Simulation summary

Crystal	Space group	Case	Theory	Remark	Formation energy [eV]
YCu₆Ga₆	C2/m	neutral vacancy on the gallium sublattice (V_{Ga}) (site 2 of 3), 26-atom supercell, referenced to the pure elements	SOGGA11	doubtful: it includes the strain energy of another functional's geometry	0.8
TiAuIn₂	P4/mmm	neutral vacancy on the titanium sublattice (V_{Ti}), 32-atom supercell, referenced to the pure elements	r2SCAN+SOC	-	0.8
Hf3C2Si	P63/mmc	neutral B interstitial, 36-atom cell, from the pure elements	BEEF-vdW	doubtful: it includes the strain energy of another functional's geometry	-0.3
Cu₂Cr₃SbSe₈	R3̄m	neutral vacancy on the selenium sublattice (V_{Se}) (next to 2 Cr, 1 Cu and 1 Sb), 28-atom supercell, referenced to the pure elements	OFR2	doubtful: it includes the strain energy of another functional's geometry	2.1
MgZr₉In₂	P4/mmm	neutral vacancy on the indium sublattice (V_{In}), 24-atom supercell, referenced to the pure elements	r2SCAN	-	4.1
Hf₃Cu₄Si₂	P6̄2m	neutral vacancy on the silicon sublattice (V_{Si}), 27-atom supercell, referenced to the pure elements	HSE06	doubtful: it includes the strain energy of another functional's geometry	3.5
AgCu₂	I4/mmm	neutral vacancy on the silver sublattice (V_{Ag}), Cu-rich limit, 27-atom supercell	BLYP	doubtful: it includes the strain energy of another functional's geometry	0.3
TaWSSe₃	P3̄m1	neutral tungsten antisite on the tantalum site (W_{Ta}), 36-atom supercell, referenced to the pure elements	r2SCAN	doubtful: it includes the strain energy of another functional's geometry	0.8
InGa₂P₂Sb	Cm	neutral antimony antisite on the indium site (Sb_{In}), 36-atom supercell, referenced to the pure elements	PET-OMat-S (machine-learned potential)	-	1.7
TaNb₇As₃P₅	C2	neutral vacancy on the phosphorus sublattice (V_{P}) (site 3 of 3), 32-atom supercell, referenced to the pure elements	PBEsol	-	4.8
Ti9VSi6	P312	neutral Ti interstitial, 32-atom cell, from the pure elements	PBEsol	-	2.3
anti-Th3P4-type Yb₄As₃	-	neutral nitrogen interstitial defect (Nᵢ), As-rich limit, 28-atom supercell	HSE06	doubtful: it includes the strain energy of another functional's geometry	2.1